Calculated properties

We ran LAK with a full core hole on r2SCAN geometries on a hydroxyl's O at interstitial H (charge +1) in amorphous Ga-Zn oxide (Ga:Zn = 1:2) (remark: such values missed their lab check; a learned potential made the glass; most sites include a lasting rearrangement of the glass) and found that its photon energy at which the O K-edge absorption cross-section rises to 0.25 Mb (mean of the 3 sites where the absorber is bonded to 2 Zn, 1 eV broadening, calibrated on the experimental ZnO peak) is 533.37 eV, its photon energy at which the O K-edge absorption cross-section rises to 0.25 Mb (mean of the 9 sites where the absorber is bonded to 3 Zn, 1 eV broadening, calibrated on the experimental ZnO peak) is 533.71 eV, its spectral center of mass of the oxygen K-edge XAS within 528–548 eV, after 1 eV broadening and alignment to the measured ZnO peak, mean over 27 sites is 539.45 eV, its O K-edge absorption centroid (528–548 eV, 1 eV broadening, calibrated to the measured ZnO peak, minimum over 27 sites) is 538.59 eV, its center of gravity of the O K-edge absorption spectrum between 528 and 548 eV (broadened by 1 eV, calibrated against the measured peak of ZnO, highest of 27 sites) is 539.95 eV and its dispersion (1 s.d.) of oxygen K-edge X-ray absorption centroids across 27 sites is 0.31 eV.
We ran HSE06 on r2SCAN geometries on a Ga atom (with a share of the trapped electrons; neighbours O at 1.83, 1.88 and 1.93 Å; nearest metal Ga at 2.45 Å; 1.48 Å from the defect) at an O vacancy with one H 2.1 Å away (charge -1; as H on metal; the missing O was bonded to 3 Ga; the metals nearest to the vacant site are Ga at 1.5 Å, Ga at 1.6 Å, Ga at 2.1 Å, Ga at 3.2 Å and Zn at 3.3 Å) in amorphous GaZnO_x (Ga/Zn = 5/1) (remark: such values missed their lab check; a learned potential made the glass; metals trap two of the electrons) and found that its ⁷¹Ga C_Q is 20.1 MHz and its electric field gradient asymmetry parameter is 0.49.
We ran r2SCAN+rVV10 on a shorted capacitor of wurtzite Al0.67Sc0.33N (0001) between Ti-ended TiN(111) electrodes (8 cation planes thick, ordered alloy with zigzag chains of the rarer cation, rock-salt TiN strained to fit the film, abrupt single-domain model, polarized from bottom to top, with one added N atom in the top electrode, one per 55 Å², neutral cell, planes counted from the interface that the polarization points away from) (remark: not checked against measurements; the electrode is strained by up to 5.6%) and found that its shift of the local bands in cation layer 7 caused by the defect, measured from the Fermi energy is 0.02 eV and its shift of the local bands in cation layer 8 caused by the defect, measured from the Fermi energy is 0.03 eV.
We ran HSE06 on N on O's site next to Ta on Zr's site in monoclinic ZrO2 (P21/c) (charge -1, spin 1/2, on the O site with 4 Zr at a mean 2.21 Å, about C1 symmetry, nucleus: Ta with 6 O at 2.06 to 2.26 Å and 1 N at 2.11 Å, part of the defect and with the most spin) (remark: transition-metal guests' couplings missed their lab check; the orbital term is left out, and may be large; the isotropic part lacks core polarization; in a test radical the isotropic part was over 25% off the all-electron value) and found that its ¹⁸¹Ta anisotropic hyperfine parameter b (A∥ = a + 2b) is 69.1 MHz.